Calculations on orthorhombic PbNaCsO3 (space group Cmcm, orthorhombic) with DFT (r2SCAN) yield an electrons per atom (filled shells, Cs 5p) of 5.9, a band centre from the valence band top (filled shells, Cs 5p) of -6.96 eV, an electrons per atom (filled shells, Pb 6s) of 1.0, a band centre from the valence band top (filled shells, Pb 6s) of -6.55 eV, an electrons per atom (filled shells, Pb 6p) of 1.0 and a band centre from the valence band top (filled shells, Pb 6p) of -2.72 eV. With r2SCAN+rVV10, we obtain for monoclinic YCe2Tl3Se6 (space group C2/m, monoclinic) an electrons per atom (filled shells, Y 4d) of 1.7, an electrons per atom (filled shells, Se 4p) of 4.6 and a band centre from the valence band top (filled shells, Se 4p) of -2.85 eV. With DFT (r2SCAN), we obtain for Rb2BaP2O7 (space group R32) an electrons per atom (filled shells, Rb 4p) of 6.0, a band centre from the valence band top (filled shells, Rb 4p) of -9.42 eV, an electrons per atom (filled shells, Ba 5p) of 5.9, a band centre from the valence band top (filled shells, Ba 5p) of -9.99 eV, an electrons per atom (filled shells, P 3p) of 1.1 and a band centre from the valence band top (filled shells, P 3p) of -4.72 eV. With DFT (r2SCAN), we obtain for orthorhombic SnCu2Y2 (space group Cmmm, orthorhombic) an electrons per atom (filled shells, Y 4d) of 2.2, a band centre from the Fermi level (filled shells, Y 4d) of -2.26 eV, an electrons per atom (filled shells, Cu 3d) of 9.7, a band centre from the Fermi level (filled shells, Cu 3d) of -3.39 eV, an electrons per atom (filled shells, Sn 5s) of 1.4 and a band centre from the Fermi level (filled shells, Sn 5s) of -7.62 eV. Calculations on Zr3NiPtAuZn3 (space group P-6) with DFT (r2SCAN) yield an electrons per atom (filled shells, Zr 4d) of 3.3, a band centre from the Fermi level (filled shells, Zr 4d) of -2.34 eV, an electrons per atom (filled shells, Ni 3d) of 8.8, a band centre from the Fermi level (filled shells, Ni 3d) of -2.33 eV, an electrons per atom (filled shells, Pt 5d) of 8.9 and a band centre from the Fermi level (filled shells, Pt 5d) of -4.06 eV. With DFT (r2SCAN), we obtain for orthorhombic ZnAu2 (space group Cmcm, orthorhombic) an electrons per atom (filled shells, Au 5d) of 9.8, a band centre from the Fermi level (filled shells, Au 5d) of -4.89 eV, an electrons per atom (filled shells, Zn 3d) of 10 and a band centre from the Fermi level (filled shells, Zn 3d) of -7.86 eV. With DFT (r2SCAN), we obtain for orthorhombic rhodium phosphate (space group Imma, orthorhombic) an electrons per atom (filled shells, Rh 4d) of 7.3, a band centre from the valence band top (filled shells, Rh 4d) of -2.41 eV, an electrons per atom (filled shells, P 3p) of 1.1, a band centre from the valence band top (filled shells, P 3p) of -6.68 eV, an electrons per atom (filled shells, O 2p) of 4.9 and a band centre from the valence band top (filled shells, O 2p) of -4.76 eV. With DFT (r2SCAN), we obtain for La2Co3RhAs4 (space group P-4m2) an electrons per atom (filled shells, La 5d) of 2.3, an electrons per atom (filled shells, La 4f) of 0.2, a band centre from the Fermi level (filled shells, La 4f) of -1.87 eV, an electrons per atom (filled shells, Co 3d) of 7.9, a band centre from the Fermi level (filled shells, Co 3d) of -1.72 eV and an electrons per atom (filled shells, Rh 4d) of 8.4. Calculations on Cd2PAt (space group I-42d) with r2SCAN+rVV10 yield an electrons per atom (filled shells, Cd 4d) of 10, a band centre from the valence band top (filled shells, Cd 4d) of -8.13 eV, an electrons per atom (filled shells, P 3p) of 4.6, a band centre from the valence band top (filled shells, P 3p) of -1.67 eV, an electrons per atom (filled shells, At 6p) of 5.6 and a band centre from the valence band top (filled shells, At 6p) of -2.29 eV. With DFT (r2SCAN), we obtain for tetragonal SnRuY2 (space group P4/mmm, tetragonal) an electrons per atom (filled shells, Y 4d) of 2.0, a band centre from the Fermi level (filled shells, Y 4d) of -2.03 eV, an electrons per atom (filled shells, Ru 4d) of 7.5, a band centre from the Fermi level (filled shells, Ru 4d) of -1.78 eV, an electrons per atom (filled shells, Sn 5s) of 1.4 and a band centre from the Fermi level (filled shells, Sn 5s) of -7.37 eV. Calculations on rhombohedral In7Ag2Sr3 (space group R-3m, rhombohedral) with DFT (r2SCAN) yield an electrons per atom (filled shells, Ag 4d) of 9.8, a band centre from the Fermi level (filled shells, Ag 4d) of -5.17 eV, an electrons per atom (filled shells, In 5s) of 1.2, a band centre from the Fermi level (filled shells, In 5s) of -5.48 eV, an electrons per atom (filled shells, In 5p) of 2.5 and a band centre from the Fermi level (filled shells, In 5p) of -2.66 eV. Calculations on orthorhombic Ti2YO5 (space group Pmmn, orthorhombic) with r2SCAN+U yield an electrons per atom (filled shells, Y 4d) of 1.1, a band centre from the Fermi level (filled shells, Y 4d) of -6.12 eV, an electrons per atom (filled shells, Ti 3d) of 2.1, a band centre from the Fermi level (filled shells, Ti 3d) of -5.24 eV, an electrons per atom (filled shells, O 2p) of 4.9 and a band centre from the Fermi level (filled shells, O 2p) of -5.67 eV.